Computed values

Calculations on Zr$_2$As (space group I4/mmm, No. 139) (under 8 GPa) with r2SCAN+rVV10 yield a density of states within about 0.2 eV of the Fermi energy of 0.524 states/eV per atom. With HSE, we obtain for NiRuMo$_2$ (space group Pmmm, No. 47) a density of states within about 0.2 eV of the Fermi energy of 0.543 states/eV per atom and an average electron speed at the Fermi level of 5.618 10⁵ m/s. Calculations on Zr3C2N (space group P-3m1) with r²SCAN yield a density of states within about 0.2 eV of the Fermi energy of 0.167 states/eV per atom, a Voigt–Reuss–Hill shear modulus of 181.8 GPa, a VRH Young's modulus of 435.5 GPa, an elastic stiffness constant C$_{11}$ of 484.1 GPa, an elastic stiffness constant C$_{12}$ of 120.1 GPa and an elastic stiffness constant C$_{13}$ of 119.9 GPa. With vdW-DF-C09, we obtain for ZnTi$_2$N (space group R$\bar{3}$m, No. 166) a density of states within about 0.2 eV of the Fermi energy of 0.674 states/eV per atom and an average electron speed at the Fermi level of 2.910 10⁵ m/s. With SCAN+rVV10, we obtain for NiCoZr$_2$ (space group P2$_1$/m, No. 11) (ε$_{biax}$ = +0.5% in the (001) plane) a density of states within about 0.2 eV of the Fermi energy of 0.810 states/eV per atom. Calculations on Sm$_2$SbO$_2$ (space group I4/mmm, No. 139) with HSE yield a density of states within about 0.2 eV of the Fermi energy of 0.133 states/eV per atom, a spin polarization near E$_F$ of 7.22 % and a maximum local spin moment of 4.894 μ_B. With HSE12s, we obtain for LaYSeS (space group R3m) a density of states within about 0.2 eV of the Fermi energy of 0.339 states/eV per atom and an average electron speed at the Fermi level of 5.560 10⁵ m/s. With r²SCAN, we obtain for Fe$_4$VMg (space group F$\bar{4}$3m, No. 216) (fixed MgTiFe$_4$ cell) (remark: doubtful) a density of states within about 0.2 eV of the Fermi energy of 0.348 states/eV per atom, a spin polarization near E$_F$ of -3.58 % and a maximum local spin moment of 2.676 μ_B. With GAM, we obtain for CuRhMo$_2$ (space group Pmmm, No. 47) (fixed Mo$_2$RhPt cell) a density of states within about 0.2 eV of the Fermi energy of 0.772 states/eV per atom and an average electron speed at the Fermi level of 3.852 10⁵ m/s. Calculations on Pd$_2$MgCaSi$_2$ (space group P$\bar{3}$m1, No. 164) with HSE yield a density of states within about 0.2 eV of the Fermi energy of 0.346 states/eV per atom. With rMGGAC, we obtain for Mo3S2Se4 (space group P-3m1) a density of states within about 0.2 eV of the Fermi energy of 0.384 states/eV per atom. With DFT-LDA, we obtain for GaZn$_2$Ag (space group R3m, No. 160) (sheared by +3.38% between the [1$\bar{1}$00] and [11$\bar{2}$0] axes) a density of states within about 0.2 eV of the Fermi energy of 0.267 states/eV per atom, an average electron speed at the Fermi level of 10.04 10⁵ m/s, an E$_{strain}$ of 1.141 meV per atom and a shear stress of 0.673 GPa.